DFT results

We ran RPBE//r2SCAN+rVV10 on the reaction O-H* + HfCl4 → O-HfCl3* + HCl (first ligand exchange) on OH-covered a-Al2O3 with 7.2 OH nm⁻² (A = 1.11 nm² per surface cell) (remark: r2SCAN+rVV10 missed its lab check on barriers; one patch of a glass that a learned potential made; other bonds change too; the saddle may be that of another motion) and found that its energy barrier measured from the adsorbed state is 0.63 eV, its TS energy vs. separated reactants is 0.20 eV, its E_a,rev (from an intermediate) is 0.09 eV and its overall activation energy, largest rise from any state to a later one, with desorption included is 0.63 eV.

When the reaction GeH4(g) + Cl* → GeH3* + HCl(g) (exchange with a surface group; the two bonds swap partners) at a surface Ge atom next to Ge on Si(001)-(2×1)-Cl surface (A = 2.36 nm² per surface cell) is calculated with RPBE//r2SCAN+rVV10 (remark: not checked against measurements), the energy barrier measured from the adsorbed state is 2.17 eV, the TS energy vs. separated reactants is 2.24 eV and the reverse barrier from the adsorbed products is 1.12 eV.

We ran HSE06-D3(BJ)//r2SCAN+rVV10 with a ωB97M-V cluster correction on the reaction O-H* + O-WCl4* → (O)2WCl3* + HCl (later ligand exchange; following O-H* + WCl5 → O-WCl4* + HCl; the grafted W is bonded to one O and one OH of the surface) on OH-covered a-SiO2 with 4.1 OH nm⁻² (A = 1.45 nm² per surface cell) (remark: r2SCAN+rVV10 missed its lab check on barriers; a higher saddle may lie on the way; a lower path may exist; one patch of a glass that a learned potential made) and found that its activation barrier is 0.77 eV, its reverse barrier from the adsorbed products is 0.15 eV and its overall activation energy, largest rise from any state to a later one, with desorption included is 0.97 eV.

When the reaction SiH3Cl(g) → SiH2Cl* + H* (dissociative adsorption) at the two atoms of one dimer (bare Si and bare Si) on Si(001)-(2×1):H surface, apart from the reacting sites (A = 2.36 nm² per surface cell) is calculated with HSE06-D3(BJ)//r2SCAN+rVV10 with a ωB97M-V cluster correction (remark: r2SCAN+rVV10 missed its lab check on barriers), the energy barrier measured from the adsorbed state is 0.13 eV, the TS energy vs. separated reactants is -0.33 eV and the reverse barrier is 2.16 eV.

When the etch step (*N)SiF3 + HF(g) + H2O(g) → *NH + H2O(g) + SiF4(g) (HF breaking the last Si-N back bond, with H2O as the proton's relay; once the site has reacted with 2 HF; the site also has a dative bond to *NH2) on a-Si3N4 surface model with 4.3 NH2 sites and 4.3 NH sites per nm² (target Si starting with three Si–F bonds (1.61, 1.61, 1.63 Å) and two Si–N bonds (1.72, 2.15 Å), 1.72 Å bond severed, in-plane cell area 1.16 nm²) is calculated with HSE06-D3(BJ)//r2SCAN+rVV10 with a ωB97M-V cluster correction (remark: r2SCAN+rVV10 missed its lab check on barriers; a higher saddle may lie on the way; its edge-sharing tetrahedra may be unusually reactive; one patch of a glass that a learned potential made; one site of one small amorphous model; the surface is metastable, as it has a lower form), the activation energy E_a with respect to the adsorbed reactant state is 1.50 eV, the E_TS (relative to separated reactants) is 0.47 eV, the reverse barrier from the adsorbed products is 2.20 eV and the overall activation energy (maximum energy rise from any state to any later state, desorption included) is 1.50 eV.

When the reaction SiCl3CH3(g) → SiCl2CH3* + Cl* (dissociative adsorption) at two neighbouring top atoms (bare Si and bare Si) on otherwise H-covered 4H-SiC(0001) (0.98 nm² cell) is calculated with rev-vdW-DF2//r2SCAN+rVV10 (remark: r2SCAN+rVV10 missed its lab check on barriers; a spin crossing wasn't calculated; a structure isn't fully relaxed; its electronic state is in doubt), the energy barrier measured from the adsorbed state is -0.02 eV and the ΔE‡_overall, largest rise from any state to a subsequent one is 0.00 eV.

When the ligand transfer F* + Ga(CH3)3 → CH3* + GaF(CH3)2, which hands CH3 to a top Hf atom (originally bonded to 5 F and 3 O) on fluorinated m-HfO2(-111) with 18.3 F/nm² (surface area of 1.31 nm² per cell) is calculated with RPBE//r2SCAN+rVV10 (remark: r2SCAN+rVV10 missed its lab check on barriers; a lower path may exist; the starting site has a lower form; the surface is metastable, as it has a lower form), the energy barrier from the adsorbed state is 0.90 eV, the E_TS relative to the separated reactants is 1.15 eV, the reverse barrier from the adsorbed products is 0.11 eV and the overall energy barrier, desorption included (largest energy rise from any state to any later state) is 1.15 eV.